DFT results

Q: What does GGA-PBEsol give for a (11-20) slab of copper indium scandium oxide Cu<sub>2</sub>InScO<sub>4</sub> (P-3m1) (4.9 Å thick film)?
A: The E<sub>vac</sub> − E<sub>VBM</sub> is 4.36 eV.

Q: What does LDA give for a sheet of HfTi3N4Cl4 (Cmm2) (1 layer) (remark: doubtful)?
A: The E<sub>vac</sub> − E<sub>VBM</sub> is 6.59 eV.